DFT results

[r2SCAN+rVV10 on rev-vdW-DF2 geometries] clean TiN(100) surface, ordered monolayer of the amine C12H27N (R-NH2 → RNH2*, R = dodecyl), coverage 4.48 molecules nm⁻², 2 per surface cell (remark: not checked against measurements): energy of reaction per attached molecule starting from the unfunctionalised substrate and the gas (negative if downhill) = -1.87 eV, work function Φ of the uncoated substrate = 2.78 eV
[RPBE on r2SCAN geometries] hafnium nitride (HfN) (space group Fm-3m), vacancy-assisted Au migration, substituting for Hf, as a complex with a vacant Hf site (remark: not checked against measurements): E_b(solute–vacancy), with E_b > 0 for attraction = 1.00 eV
[optB88-vdW//rev-vdW-DF2] SiH2F on the (110) surface of molybdenum (remark: the same calculation in rev-vdW-DF2 missed its lab check): E_form (ref. HF(g), SiH4(g), H2(g)) = -3.14 eV
[PBEsol + Boltzmann transport with a constant relaxation time] pašavaite (Pd3Pb2Te2), at the r2SCAN equilibrium geometry, lattice constants ordered a < c < b (remark: the same calculation in r2SCAN missed its lab check on Hall coefficients for a constant mean free path): ordinary low-field Hall coefficient R_H for B ∥ a at 295 K (negative for electrons) = 1.68 ×10⁻¹⁰ m³/C, ordinary R_H (B ∥ b, B → 0, 295 K) = -3.43 ×10⁻¹⁰ m³/C, low-field ordinary Hall coefficient R_H at 295 K for B ∥ c = -7.79 ×10⁻¹⁰ m³/C, ordinary Hall coefficient R_0 in the weak-field limit at 295 K, averaged over directions (negative for electron-like carriers) = -3.18 ×10⁻¹⁰ m³/C
[HSE06] Ba5Pb3 (space group I4/mcm), r2SCAN-relaxed structure (remark: the structure isn't fully relaxed; its Fermi surface is small, so slight doping could change this greatly): average Fermi velocity = 3.29 ×10⁵ m/s
[ωB97M-V//ωB97X-D3(BJ)] gas-phase dissociation PH(NMe2) → PH + NMe2 (remark: not checked against measurements): bond dissociation energy (BDE) at 0 K = 2.99 eV
[r2SCAN-D4//ωB97X-D3(BJ)] gas-phase reaction Al(CH3)3 + cyclo[OSiH2OSiH2OSiH2] → Al(OSiH2OSiH2OSiH2CH3)(CH3)2, second reactant: a molecular model of a siloxane ring of three Si; surface modeled: silica (remark: not checked against measurements): enthalpy of activation at 298 K (singlet pathway, from separated reactants) = 15.2 kJ mol⁻¹
[LDA] 3-monolayer WSe2 film with AbA–BcB–CaC stacking order, stacking order: bottom → top, anions: uppercase (remark: not checked against measurements): absolute VBM position (referenced to the vacuum above) = -5.177 eV, CBM vs. vacuum (top surface) = -4.082 eV
[ωB97M-V//ωB97X-D3(BJ)] dissociation of WSCl⁻ into WS⁻ and Cl in the gas phase (remark: not checked against measurements; includes a large, rough spin-orbit shift; a ground state's spin is unsure): E_diss at 0 K = 5.30 eV
[r2SCAN + Landauer transport] Sn substituting for Ru at the Σ3 (112)[1-10] symmetric tilt grain boundary in CsCl-type RuAl, 1.15 solute atoms per nm² (remark: this method missed its lab check on pure metals' clean boundaries; may not be converged): Δγ_GB (specific resistance change from the clean GB) = 0.233 fΩ m², area-normalized resistance = 0.888 fΩ m², ⟨R⟩, average electron reflection probability = 54.7 %, Landauer–Büttiker conductance per unit area = 0.6162 ×10¹⁵ S/m²
[rev-vdW-DF2] H2O(a) → OH(a) + H(a) on IrAl(110)-Al/Ir: d(O–H) at the transition state for the bond being cleaved = 1.34 angstrom, magnitude of the imaginary vibrational wavenumber at the saddle point, slab kept rigid = 1118 1/cm, Bader charge on the adsorbate in the transition state (net) = -0.44 e, ΔE_ZPE‡ for the forward reaction = -0.18 eV
[transition-state theory on rev-vdW-DF2//r2SCAN+rVV10] amorphous HfO2 with 6.7 OH/nm², C6H6 adsorbed, surface cell area 1.19 nm², p = 10 Pa (remark: not checked against measurements; one patch of a glass that a learned potential made): log₁₀ of the equilibrium fractional surface coverage of the undissociated molecule at 250 °C, reactions excluded = -6.1
[ωB97X-D3(BJ)] gaseous Mo(C4H6)(CO)3⁻, doublet, anion of: (butadiene)tricarbonylmolybdenum: lowest CO ligand spin population (Hirshfeld) = -0.01, highest Hirshfeld spin density on any one CO ligand = 0.20
[transition-state theory on r2SCAN+rVV10] Pt(111), with a quarter layer of O in fcc hollows (2×2), etch step HF(g) → F (on 1 Pt) + H (on 1 O) (HF splitting its H-F bond, starting over Pt and O), in-plane supercell area: 1.07 nm2 (remark: not checked against measurements; its electronic state is in doubt): log10(rate/s⁻¹) per free site, from the gas at 1 Torr and 25 °C = 2.4, log10(rate/s⁻¹) per free site, from the gas at 1 Torr and 250 °C = 2.6, log10(rate/s⁻¹) per free site, from the gas at 1 Torr and 600 °C = 2.7, log10 of the first-order rate constant in s⁻¹ for reaction of the adsorbed reactant at 25 °C = 6.6, log10 of the first-order rate constant in s⁻¹ for reaction of the adsorbed reactant at 250 °C = 8.8, log10 of the first-order rate constant in s⁻¹ for reaction of the adsorbed reactant at 600 °C = 9.9
[r²SCAN] amorphous In-Ga-Zn oxide (In:Ga:Zn = 1:3:2), In atom (bonded to 5 O; 2.56 Å from the defect) at interstitial H (charge +1; as a hydroxyl; nearest metals Ga at 2.5 Å, In at 2.6 Å, Zn at 2.7 Å, Ga at 2.9 Å and Ga at 3.3 Å) (remark: such values missed their lab check, which had only other elements; a learned potential made the glass): ¹¹⁵In nuclear quadrupole coupling constant (C_Q) = -128 MHz, η (EFG) = 0.55
[r2SCAN+rVV10] ML SnSe (structure type: SnS), under +2% uniaxial strain along the zigzag direction, armchair lattice constant fixed, relaxed from a polar initial structure (remark: not checked against measurements): lattice constant along the armchair (AC) axis = 4.481 angstrom, zigzag-direction cell parameter = 4.259 angstrom, separation of the two outermost atomic planes = 2.89 angstrom, off-center displacement of the metal ions along the armchair axis = 0.380 angstrom, in-plane polarization P_2D = 299 pC/m, effective charge from the dipole moment per metal atom divided by its polar displacement = 4.7 e
[PBE0-D3(BJ)/SMD//B3LYP-D4] the aqueous cleavage of the Si-F bond of SiF3-F by NH3, 3 further explicit waters, etchant at 1 mol/L, associative path (remark: this method missed its lab check; no saddle was found, so a constrained structure stands in for it; in ωB97M-V/SMD it lies below a neighboring minimum, so is no barrier from that side): Gibbs free energy of the first transition state (Si-O bond formation and 2 H transfers) relative to the separated reactants at 25 °C = 32.5 kJ mol⁻¹
[PBEsol] cobalt aluminide (CoAl) (space group Pm-3m), freestanding [110]-oriented nanowire, 0.93 nm in diameter,, 24 atoms per unit cell, composition Al12Co12, T = 300 K, transport along the wire axis, projected onto atomic spheres: G_undercoordinated/G_total (ballistic) = 91.0 %
[r2SCAN with semicore states] amorphous In-Ga-Zn oxide (In:Ga:Zn = 1:1:2), Zn atom (bonded to 4 O at 1.95 to 2.06 Å), defect-free, quenched sample 4 (remark: such values missed their lab check; a learned potential made the glass): ⁶⁷Zn NMR quadrupolar coupling parameter C_Q = -13.1 MHz
[r2SCAN+rVV10//rev-vdW-DF2] *CH3C(CH2)(CH3)N → *CH3C(CH2)CH3 + *N over W(110) (remark: the same calculation in rev-vdW-DF2 missed its lab check): E_a from the adsorbed reactant = 0.73 eV
[ωB97M-V//ωB97X-D3(BJ)] silylation channel of the gas-phase CrO2Cl2 + Si2H6 reaction leading to CrO2(SiH3)Cl + SiH3Cl: κ_Eck at 100 °C for the highest-lying TS = 1, κ_Eck at 200 °C for the highest-lying TS = 1, κ_Eck at 300 °C for the highest-lying TS = 1, κ_Eck at 400 °C for the highest-lying TS = 1
[PBEsol] rhodium (Rh) (remark: not checked against measurements): ballistic conductance per unit area across the (001) plane = 2.39 ×10¹⁵ S/m², ballistic conductance per unit area across the (110) plane = 2.33 ×10¹⁵ S/m², ballistic conductance per unit area across the (111) plane = 2.22 ×10¹⁵ S/m², ballistic conductance per area, mean over all planes = 2.33 ×10¹⁵ S/m²
[HSE06] a-InGaZnO (In:Ga:Zn = 4:1:1) with one O atom replaced by N, O site, originally CN = 4 with r(O–In) = 2.05, 2.18, 2.26, 2.46 Å (remark: a learned potential made the glass; not checked against measurements, and a related check on crystals missed; the RPA puts such levels lower in energy; one site in one model): (-/+) CTL below the CBM = 0.35 eV
[RPBE on r2SCAN geometries] Hg on Pd's site in amorphous Pd78Cu6Si16, mean over sites (remark: not checked against measurements; a learned potential made the glass; sites were chosen for an easy hop of the host's atom): vacancy binding energy, E_b, with a neighbouring Pd vacancy (positive if attractive) = 0.20 eV
[r²SCAN] amorphous InGaZnO4 (cooled at 3 K/ps), In atom (bonded to 6 O; 3.36 Å from the defect) at an O vacancy holding two H (charge +2; as one H on metal and a hydroxyl; the missing O was bonded to 2 In and 1 Ga; nearest metals Ga at 1.9 Å, In at 2.0 Å, In at 2.3 Å, Ga at 3.3 Å and Zn at 3.6 Å) (remark: such values missed their lab check, which had only other elements; a learned potential made the glass): ¹¹⁵In nuclear quadrupole coupling constant (C_Q) = -330 MHz, η (EFG) = 0.80
[ωB97M-V//ωB97X-D3(BJ)] gaseous Mg(SMe)2, name: bis(methanethiolato)magnesium: contribution of sulfur 3p atomic orbitals to the molecular orbital that loses an electron on vertical ionization = 92 %, contribution of hydrogen 1s atomic orbitals to the molecular orbital that loses an electron on vertical ionization = 5 %, root-mean-square radius of the orbital emptied on vertical ionisation = 1.4 angstrom
[r2SCAN+rVV10//rev-vdW-DF2] reaction 1/2 AlH3(N(CH3)3)(g) + 1/2 [IrCl3]2(g) → Ir(s) + 1/2 AlCl3(g) + 1/2 N(CH3)3(g) + 3/2 HCl(g) (remark: this method missed its lab check, putting depositions too far uphill): electronic energy change of the reaction, ΔE = -3.56 eV, reaction free energy ΔG(T = 200 °C, p_i = 1 bar for each gas) = -4.54 eV, reaction free energy ΔG(T = 300 °C, p_i = 1 bar for each gas) = -4.74 eV, reaction free energy ΔG(T = 400 °C, p_i = 1 bar for each gas) = -4.93 eV
[optB86b-vdW on r2SCAN geometries] tantalum nitride (TaN) (space group P-6m2), W impurity, chemical-potential range limited by precipitation of the pure elements or by vacancies forming spontaneously, without other compounds as competing phases (remark: not checked against measurements): equilibrium interstitial diffusion activation energy Q in the Ta-rich limit, measured from its lowest-energy site = 14.29 eV, equilibrium interstitial diffusion activation energy Q in the N-rich limit, measured from its lowest-energy site = 16.96 eV
[PBEsol] wurtzite GaN with Zn on 4.17% of the cation sites and Hf on 4.17% of the cation sites, stress-free, one quasi-random Ga44Zn2Hf2N48 cell, uniform polarization reversal through the layered hexagonal structure (remark: the same calculation in r2SCAN+rVV10 missed its lab check; real films switch at far lower fields): homogeneous-switching coercive field from the path's steepest slope, forward = 34.6 MV/cm, E_c (intrinsic, max. path slope, backward) = 33.8 MV/cm
[r2SCAN-D4//ωB97X-D3(BJ)] gas-phase dissociation CuEt → Cu + C2H5 (remark: not checked against measurements): bond dissociation energy (BDE) at 0 K = 2.21 eV
[ωB97M-V/C-PCM//B3LYP-D4] aqueous cleavage of the Si-N bond of SiCl(OH)2-NHSiH3 (a cluster model of nitride with leftover Cl) by H3PO4, associative pathway, 3 additional explicit waters, etchant concentration 1 mol/L (remark: this method missed its lab check; ωB97M-V's Si-N barriers are far below those from measured etch rates): maximum Gibbs energy rise from the reactants or any minimum to a later transition state at 25 °C = 35.1 kJ mol⁻¹, per-bond log10 TST rate (rate in s⁻¹) for 1 M etchant at T = 25 °C = 6.6
[r²SCAN] the (30-34)[1-210] symmetric tilt grain boundary in hcp Ti: shortest Ti–Ti interatomic distance = 2.55 angstrom